DFT results

Calculations on the As_i defect in ordered ZnSe0.25S0.75 in P-43m (chemically ordered alloy) with r²SCAN (remark: the guest may have taken a host atom's site) yield an arsenic Bader net charge at a total defect charge of +3 of 0.85 e. With r²SCAN, we obtain for the As_O defect in monoclinic HfO2 (Wyckoff position 4e, coordinated by 3 Hf and 1 O at an average distance of 2.19 Å) an arsenic Bader net charge at a total defect charge of +7 of 2.83 e.